First-principles data

| crystal | space group | system | method | remark | result |
|---|---|---|---|---|---|
| amorphous Ga-Zn oxide (Ga:Zn = 2:1) | - | O atom (bonded to 1 Ga and 2 Zn at 1.80 to 1.96 Å), defect-free, quenched sample 5 | LAK on r2SCAN geometries | such values missed their lab check; a learned potential made the glass | electric quadrupole coupling constant C_Q of the O-17 nucleus 4.40 MHz |
| AlP | F-43m | Mg on Al's site at the P core of the 30° Shockley partial, Burgers vector 1/6⟨112⟩, line along ⟨110⟩, glide plane (111), core structure: glide set, with its core atoms paired along the line, one defect per 15.5 Å of line | r2SCAN | - | nearest-neighbour distance of Mg in the bulk, charge state -1 2.48 angstrom; q_Löwdin(Mg), bulk, defect charge -1 1.45 e |
| cleavage of SiH2Cl2* into SiHCl2* + H* on a NbSi2(10-12) slab terminated by Si and pre-covered by 3.9 N(CH3)2 per nm² | - | 1.53 nm² cell | rev-vdW-DF2 | the surface itself rearranges; the layer rearranges into a higher form than its reference, and a lower one may exist; getting through the layer probably has a higher barrier | breaking Si-H bond distance at the TS 1.95 angstrom; imaginary frequency of the transition state (magnitude, rigid slab) 106 cm⁻¹; net Bader charge of the adsorbate at the transition state -0.83 e; ΔZPE‡ (forward) -0.10 eV |
| H/Si(001)-(2×1) (fully covered apart from the reacting sites) | - | band of the Si-O stretch of OH bonded to Si (mixed with the bend of OH bonded to Si; motion of the slab's own bonds; the lower in wavenumber of 2 such; one mode per cell) at the reacting site after the step H2O(g) → OH* + H* (at the two atoms of one dimer (bare Si and bare Ge)), 2.4 nm² cell | r2SCAN+rVV10 | not checked against measurements; the product may have lower forms | infrared band strength per cell for out-of-plane polarisation 93 km/mol |
| amorphous In-Zn oxide (In:Zn = 1:1) | - | O atom (bonded to 2 In and 2 Zn; 3.25 Å from the defect) at interstitial H (charge -1; as a hydroxyl; nearest metals In at 2.5 Å, In at 2.5 Å, In at 2.7 Å, Zn at 2.8 Å and In at 2.9 Å) | HSE06 on r2SCAN geometries | such values missed their lab check; a learned potential made the glass; it may ionize in a larger cell; metals trap two of the electrons, and in HSE06 such forms are almost never as stable as charge +1 | electric quadrupole coupling constant C_Q of the O-17 nucleus 2.65 MHz |
| wurtzite GaN | P63mc | B on Ga's site next to Ca on Ga's site, in its lowest form at each charge | HSE06 | not checked against measurements | relaxation volume in charge state 0 5.0 Å^3; slope of the defect formation energy versus biaxial strain in the (001) plane (tensile positive) for charge state 0 -164 meV/%; dE_f/dε for uniaxial stress ∥ [100] (ε > 0 in tension, q = 0, min. over orientations) -101 meV/%; strain sensitivity of the defect formation energy under [100] uniaxial tensile stress, signed maximum over orientations (q = 0) 34 meV/% |
| SiH3SiH2SiH2 adsorbed on the Si-terminated (111) face of CoSi2 after preadsorption of 3.6 CO species per nm² | - | 1.12 nm² cell | r2SCAN+rVV10//rev-vdW-DF2 | the same calculation in rev-vdW-DF2 missed its lab check on clean surfaces; a pose with a barely broken bond is lower; an adsorbed state may be short-lived | ΔΔE_ads vs. clean surface (positive = weaker binding) 0.15 eV |
| AlN | - | Al-on-N antisite defect, net spin 2 μB at charge +2 and 3 μB at charge +1 | r2SCAN | such energies were too low in their lab check | vertical emission energy for radiative electron capture at charge state +2 1.44 eV; vertical absorption energy for exciting an electron from the defect at charge +1 to the conduction band 3.73 eV; photon energy of vertical emission on hole capture at charge +1, if radiative 1.18 eV; vertical hole photoionization energy of the defect in charge state +2 3.46 eV |
| H2S/zb-ZnS(110) (one molecule per top-layer Zn, 1/3 dissociated into SH and H) | - | band of the S-H stretch of weakly hydrogen-bonded SH2 bonded to Zn (the highest in wavenumber of 3 such; one mode per cell) at the reacting site before the step S-H* + SiMe3(NMe2) → S-SiMe3* + HNMe2, 1.2 nm² cell | rev-vdW-DF2 | not checked against measurements | infrared band strength per cell for out-of-plane polarisation 16 km/mol |
| LaAlO3 glass | - | one Ar atom, at one cell's bottleneck, in a ring of 3 Al, 2 La and 5 O atoms, centred 1.95 Å from the nearest atom of the undisturbed glass, closest contact Ar to O 2.56 Å | transition-state theory on r2SCAN+rVV10 | not checked against measurements; a learned potential made the glass; bonds of the glass change; uncertain by an order of magnitude or more; a real film may be far more permeable | log₁₀ gas permeability in mol·m/(m²·s·Pa), that cell, dilute limit, 25 °C -64.0; log₁₀ gas permeability in mol·m/(m²·s·Pa), that cell, dilute limit, 200 °C -45.6; log₁₀ gas permeability in mol·m/(m²·s·Pa), that cell, dilute limit, 400 °C -36.3 |
| zinc-blende GaAs | F-43m | Ga on As's site next to a vacancy of As, charge +2, spin 1/2, about Cs symmetry, nucleus: Ga with 1 Ga at 2.45 Å and 3 As at 2.47 to 2.50 Å, 2.45 Å from the atom with the most spin | DD-PBE0 on HSE06 geometries | probably depends on the cell's size | spin density integrated over the atom's Voronoi cell 0.004 electrons |
| bare β-Si3N4 (0001) surface | - | F atom (in C4F5; bonded to C; F-C 1.29 Å; one of 3 alike) of reacted octafluorocyclobutane (split into C4F5 (on N and Si) and 3 × F (on Si)), coverage 0.67 per nm² | r2SCAN on r2SCAN+rVV10 geometries | the surface is metastable, as it has a lower form; other products may be lower | ground-state q_Bader(F) -0.64 e; final-state partial charge on F from Bader analysis, including the charge of the core hole 0.07 e; extra electrons in the adsorbate's Bader volumes with the core hole relative to the ground state (overestimate of charge transfer) 0.24; range (max − min) of F 1s shifts over like atoms in the initial-state approximation 0.17 eV |